Computed values

chalcopyrite AgInSe2 in I-42d was studied in r2SCAN, where its relative energy of the α-NaFeO2-type form equals 66 meV per atom.